{"compound": "tetragonal Sr:ZrO₂ (space group P42/nmc) with 6.25% Sr on the cation sublattice, 3.12% compensating vacancies on the O sublattice and sequential dopant filling of adjacent cation layers perpendicular to the polar phase's c axis", "system": "stress-free, Zr30Sr2O62 cell", "method": "DFT-PBEsol", "remark": "the same calculation in r2SCAN+rVV10 missed its lab check; the tetragonal cell is distorted, and is tetragonal only on average", "mean strain-clamped static permittivity, electronic plus ionic": 32.9, "ε_min^S (static, smallest principal value)": 29.7, "intermediate principal low-frequency dielectric constant at constant strain, ionic plus electronic": 33.4, "largest principal low-frequency dielectric constant, clamped (fixed strain)": 35.7}
{"compound": "ZrO₂:Ga (Pca2₁, 6.25% cation-site substitution, 1.56% of O sites vacant for charge balance)", "system": "(111) film at 0% biaxial strain, one quasi-random Zr30Ga2O63 cell", "method": "DFT (LDA)", "remark": "not checked against measurements", "mean strain-clamped static permittivity, electronic plus ionic": 28.2, "static dielectric constant normal to the film at fixed strain": 29.8, "direction-averaged optical permittivity": 5.42, "static dielectric constant along the long a axis at fixed strain": 21.4, "static dielectric constant along b at fixed strain": 27.5, "low-frequency dielectric constant along [001], the polar axis, at constant strain": 35.6}
{"compound": "monoclinic (P21/c) Hf0.5Zr0.5O2 with N on 1.56% of the anion sites and F on 1.56% of the anion sites", "system": "stress-free, one quasi-random Hf16Zr16O62NF cell", "method": "DFT-PBEsol", "mean strain-clamped static permittivity, electronic plus ionic": 19.2, "ε_min^S (static, smallest principal value)": 16.0, "intermediate principal low-frequency dielectric constant at constant strain, ionic plus electronic": 20.0, "largest principal low-frequency dielectric constant, clamped (fixed strain)": 21.7}
{"compound": "monoclinic (P21/c) ZrO2 with Y on 6.25% of the cation sites, compensating vacancies on 1.56% of the O sites and uncompensated vacancies on 1.56% of the O sites", "system": "stress-free, one quasi-random Zr30Y2O62 cell", "method": "DFT-HSE06", "remark": "not checked against measurements", "mean strain-clamped static permittivity, electronic plus ionic": 19.0, "direction-averaged optical permittivity": 4.59, "ε_min^S (static, smallest principal value)": 16.5, "intermediate principal low-frequency dielectric constant at constant strain, ionic plus electronic": 19.3, "largest principal low-frequency dielectric constant, clamped (fixed strain)": 21.2}
{"compound": "Hf₀.₅Zr₀.₅O₂:Sc (Pca2₁, 6.25% cation-site substitution, 1.56% of O sites vacant for charge balance)", "system": "(111) film at +2% biaxial strain, one quasi-random Hf15Zr15Sc2O63 cell", "method": "DFT (LDA)", "remark": "not checked against measurements", "mean strain-clamped static permittivity, electronic plus ionic": 25.4, "static dielectric constant normal to the film at fixed strain": 24.3, "direction-averaged optical permittivity": 5.27, "static dielectric constant along the long a axis at fixed strain": 21.3, "static dielectric constant along b at fixed strain": 26.9, "low-frequency dielectric constant along [001], the polar axis, at constant strain": 28.1}
{"compound": "(001)-oriented TiO₂/GeO₂ superlattice in the rutile structure", "system": "7 and 1 cation planes in turn, stress-free, space group C2/m, the ideal rutile cell's axes a ≤ b, single domain at 0 K and fixed strain", "method": "r²SCAN+rVV10 with PBEsol's Born charges and ε∞", "remark": "this method missed its lab check; undoped rutile TiO2 comes out much too soft", "mean static relative permittivity": 165, "static permittivity ε⊥ perpendicular to the layers": 165, "εs along a": 165, "static dielectric constant along b": 165, "c-axis static dielectric constant": 165}
{"compound": "polar orthorhombic HfO₂ (space group 29) with a cation-site Ti fraction of 6.25%", "system": "(111) film at +2% biaxial strain, one quasi-random Hf30Ti2O64 cell", "method": "DFT (LDA)", "remark": "not checked against measurements", "mean strain-clamped static permittivity, electronic plus ionic": 25.8, "static dielectric constant normal to the film at fixed strain": 23.6, "direction-averaged optical permittivity": 5.29, "static dielectric constant along the long a axis at fixed strain": 22.0, "static dielectric constant along b at fixed strain": 28.7, "low-frequency dielectric constant along [001], the polar axis, at constant strain": 26.9}
{"compound": "Al-Nb co-doped m-Hf₀.₅Zr₀.₅O₂ (P21/c), 12.5 cat% Al and 12.5 cat% Nb", "system": "stress-free, one quasi-random Hf12Zr12Al4Nb4O64 cell", "method": "DFT (LDA)", "mean strain-clamped static permittivity, electronic plus ionic": 19.7, "ε_min^S (static, smallest principal value)": 16.3, "intermediate principal low-frequency dielectric constant at constant strain, ionic plus electronic": 20.7, "largest principal low-frequency dielectric constant, clamped (fixed strain)": 22.2}
{"compound": "anatase TiO2 with 2 Ga for Ti and 1 O vacancy in 12 formula units", "system": "lowest arrangement found, stress-free, space group C2/m, the ideal anatase cell's axes a ≤ b, single domain at 0 K and fixed strain", "method": "DFT-PBEsol", "remark": "the same calculation in r2SCAN+rVV10 missed its lab check", "mean static relative permittivity": 34.4, "εs along a": 36.4, "static dielectric constant along b": 44.6, "c-axis static dielectric constant": 22.3}
{"compound": "tetragonal ZrO₂ in P42/nmc with Y at 12.5% and Ti at 6.25% of the cation sites and O vacancies at 3.12% of the O sites for charge neutrality", "system": "stress-free, one quasi-random Zr26Y4Ti2O62 cell", "method": "DFT-r2SCAN", "remark": "the same calculation in r2SCAN+rVV10 missed its lab check; the tetragonal cell is distorted, and is tetragonal only on average; the cell is held, and may deform if free", "mean strain-clamped static permittivity, electronic plus ionic": 35.5, "ε_min^S (static, smallest principal value)": 25.8, "intermediate principal low-frequency dielectric constant at constant strain, ionic plus electronic": 39.2, "largest principal low-frequency dielectric constant, clamped (fixed strain)": 41.4}
{"compound": "P42/nmc-phase Hf₀.₅Zr₀.₅O₂ whose cation sites are 18.8% In and whose O sites are 4.69% vacant, the vacancies compensating the dopant", "system": "stress-free, one quasi-random Hf13Zr13In6O61 cell", "method": "DFT-r2SCAN", "remark": "the same calculation in r2SCAN+rVV10 missed its lab check; the tetragonal cell is distorted, and is tetragonal only on average; nearer to cubic than to tetragonal", "mean strain-clamped static permittivity, electronic plus ionic": 28.2, "ε_min^S (static, smallest principal value)": 24.0, "intermediate principal low-frequency dielectric constant at constant strain, ionic plus electronic": 28.8, "largest principal low-frequency dielectric constant, clamped (fixed strain)": 31.8}
{"compound": "tetragonal (P42/nmc) Hf0.5Zr0.5O2 with Y on 12.5% of the cation sites and compensating vacancies on 3.12% of the O sites", "system": "stress-free, one quasi-random Hf14Zr14Y4O62 cell", "method": "DFT-PBEsol", "remark": "the same calculation in r2SCAN+rVV10 missed its lab check; the tetragonal cell is distorted, and is tetragonal only on average", "mean strain-clamped static permittivity, electronic plus ionic": 35.4, "ε_min^S (static, smallest principal value)": 26.3, "intermediate principal low-frequency dielectric constant at constant strain, ionic plus electronic": 36.5, "largest principal low-frequency dielectric constant, clamped (fixed strain)": 43.3}
{"compound": "tetragonal Hf₀.₅Zr₀.₅O₂ in P42/nmc with Al at 6.25% and Ce at 3.12% of the cation sites and O vacancies at 1.56% of the O sites for charge neutrality", "system": "stress-free, one quasi-random Zr15Hf14Al2CeO63 cell", "method": "DFT-HSE06", "remark": "the same calculation in r2SCAN+rVV10 missed its lab check; the tetragonal cell is distorted, and is tetragonal only on average; the cell is held, and may deform if free", "mean strain-clamped static permittivity, electronic plus ionic": 35.4, "ε_min^S (static, smallest principal value)": 20.2, "intermediate principal low-frequency dielectric constant at constant strain, ionic plus electronic": 41.7, "largest principal low-frequency dielectric constant, clamped (fixed strain)": 44.5}
{"compound": "Al-Ta co-doped m-ZrO₂ (P21/c), 6.25 cat% Al and 6.25 cat% Ta", "system": "clamped to the polar phase's (001) plane at 0% biaxial strain, in its own lowest orientation, one quasi-random Zr28Al2Ta2O64 cell", "method": "DFT-r2SCAN", "remark": "not checked against measurements", "mean strain-clamped static permittivity, electronic plus ionic": 20.9, "ε⊥ at constant strain (long axis ∥ film normal, twofold axis in the film plane)": 17.2, "direction-averaged optical permittivity": 4.86, "ε_min^S (static, smallest principal value)": 17.0, "intermediate principal low-frequency dielectric constant at constant strain, ionic plus electronic": 22.5, "largest principal low-frequency dielectric constant, clamped (fixed strain)": 23.1}
{"compound": "polar orthorhombic (Pca21) HfO2 with Zr on 25% of the cation sites", "system": "stress-free, one quasi-random Hf24Zr8O64 cell", "method": "DFT-PBEsol", "mean strain-clamped static permittivity, electronic plus ionic": 23.2, "static dielectric constant along the long a axis at fixed strain": 20.6, "static dielectric constant along b at fixed strain": 25.7, "low-frequency dielectric constant along [001], the polar axis, at constant strain": 23.4}
{"compound": "polar orthorhombic (Pca21) HfO₂ with Lu on 6.25% of the cation sites and Nb on 6.25% of the cation sites", "system": "stress-free, one quasi-random Hf28Lu2Nb2O64 cell", "method": "DFT-HSE06", "mean strain-clamped static permittivity, electronic plus ionic": 21.9, "static dielectric constant along the long a axis at fixed strain": 19.2, "static dielectric constant along b at fixed strain": 24.0, "low-frequency dielectric constant along [001], the polar axis, at constant strain": 22.6}
{"compound": "polar orthorhombic (Pca21) HfO2 with Ce on 6.25% of the cation sites", "system": "(111) film at +1% biaxial strain, one quasi-random Hf30Ce2O64 cell", "method": "r²SCAN+rVV10", "remark": "not checked against measurements", "mean strain-clamped static permittivity, electronic plus ionic": 23.1, "static dielectric constant normal to the film at fixed strain": 22.4, "direction-averaged optical permittivity": 4.87, "static dielectric constant along the long a axis at fixed strain": 20.3, "static dielectric constant along b at fixed strain": 25.1, "low-frequency dielectric constant along [001], the polar axis, at constant strain": 24.0}
{"compound": "ZrO₂:Gd (Pca2₁, 6.25% cation-site substitution, 1.56% of O sites vacant for charge balance)", "system": "(111) film at +2% biaxial strain, one quasi-random Zr30Gd2O63 cell", "method": "r²SCAN+rVV10", "remark": "not checked against measurements", "mean strain-clamped static permittivity, electronic plus ionic": 31.5, "static dielectric constant normal to the film at fixed strain": 30.6, "direction-averaged optical permittivity": 4.97, "static dielectric constant along the long a axis at fixed strain": 22.6, "static dielectric constant along b at fixed strain": 30.8, "low-frequency dielectric constant along [001], the polar axis, at constant strain": 41.2}
{"compound": "Pca2_1 ZrO₂:Ca with 3.12% Ca on the cation sublattice and 1.56% compensating plus 1.56% uncompensated V_O on the O sublattice", "system": "stress-free, one quasi-random Zr31CaO62 cell", "method": "DFT (LDA)", "remark": "not checked against measurements", "mean strain-clamped static permittivity, electronic plus ionic": 25.4, "direction-averaged optical permittivity": 5.66, "static dielectric constant along the long a axis at fixed strain": 21.4, "static dielectric constant along b at fixed strain": 26.5, "low-frequency dielectric constant along [001], the polar axis, at constant strain": 28.5}
{"compound": "monoclinic (P21/c) Hf0.5Zr0.5O2 with Ca on 3.12% of the cation sites and compensating vacancies on 1.56% of the O sites", "system": "clamped to the polar phase's (111) plane at -1% biaxial strain, in its own lowest orientation, one quasi-random Zr16Hf15CaO63 cell", "method": "DFT-PBEsol", "remark": "not checked against measurements; the monoclinic phase is strongly distorted", "mean strain-clamped static permittivity, electronic plus ionic": 23.8, "clamped out-of-plane static permittivity, long axis ≈55° and twofold axis ≈55° from the film normal, normal within its acute angle": 22.2, "direction-averaged optical permittivity": 5.06, "ε_min^S (static, smallest principal value)": 17.0, "intermediate principal low-frequency dielectric constant at constant strain, ionic plus electronic": 22.9, "largest principal low-frequency dielectric constant, clamped (fixed strain)": 31.6}
{"compound": "P42/nmc-phase ZrO₂ whose cation sites are 3.12% Sr and whose O sites are 1.56% vacant, the vacancies compensating the dopant", "system": "clamped to the polar phase's (001) plane at -2% biaxial strain, in its own lowest orientation, one quasi-random Zr31SrO63 cell", "method": "DFT-r2SCAN", "remark": "the same calculation in r2SCAN+rVV10 missed its lab check", "mean strain-clamped static permittivity, electronic plus ionic": 58.0, "static ε33^S/ε0 (axis 3 along both the film normal and the fourfold axis)": 24.0, "ε_min^S (static, smallest principal value)": 23.8, "intermediate principal low-frequency dielectric constant at constant strain, ionic plus electronic": 65.0, "largest principal low-frequency dielectric constant, clamped (fixed strain)": 85.0}
{"compound": "Ce-doped m-ZrO₂ (P21/c), 12.5 cat% Ce", "system": "clamped to the polar phase's (001) plane at +2% biaxial strain, in its own lowest orientation, one quasi-random Zr28Ce4O64 cell", "method": "DFT-PBEsol", "remark": "not checked against measurements", "mean strain-clamped static permittivity, electronic plus ionic": 22.2, "low-frequency clamped dielectric constant normal to the film, long and twofold axes in-plane": 24.8, "direction-averaged optical permittivity": 5.55, "ε_min^S (static, smallest principal value)": 19.4, "intermediate principal low-frequency dielectric constant at constant strain, ionic plus electronic": 22.4, "largest principal low-frequency dielectric constant, clamped (fixed strain)": 24.8}
{"compound": "Hf₀.₅Zr₀.₅O₂:La (Pca2₁, 6.25% cation-site substitution, 1.56% of O sites vacant for charge balance)", "system": "(111) film at +1% biaxial strain, one quasi-random Hf15Zr15La2O63 cell", "method": "DFT (LDA)", "remark": "not checked against measurements", "mean strain-clamped static permittivity, electronic plus ionic": 24.9, "static dielectric constant normal to the film at fixed strain": 24.4, "direction-averaged optical permittivity": 5.29, "static dielectric constant along the long a axis at fixed strain": 21.6, "static dielectric constant along b at fixed strain": 26.3, "low-frequency dielectric constant along [001], the polar axis, at constant strain": 26.8}
{"compound": "P42/nmc-phase ZrO₂ whose cation sites are 6.25% La and whose O sites are 1.56% vacant, the vacancies compensating the dopant", "system": "clamped to the polar phase's (111) plane at -1% biaxial strain, in its own lowest orientation, one quasi-random Zr30La2O63 cell", "method": "DFT-r2SCAN", "remark": "the same calculation in r2SCAN+rVV10 missed its lab check; the tetragonal cell is distorted, and is tetragonal only on average; functionals disagree widely", "mean strain-clamped static permittivity, electronic plus ionic": 54.5, "static κ normal to the film at fixed strain, fourfold axis about 55° off the film normal": 65.4, "ε_min^S (static, smallest principal value)": 21.4, "intermediate principal low-frequency dielectric constant at constant strain, ionic plus electronic": 56.8, "largest principal low-frequency dielectric constant, clamped (fixed strain)": 85.2}